Q: What does PET-OMat-S (machine-learned potential) give for V₆O₇F₅ (space group Amm2, No. 38) (Amm2 atomic arrangement with 60% mixed pairs)?
A: The energy relative to the Amm2 ordering with 62% unlike pairs is 1.878 meV/atom.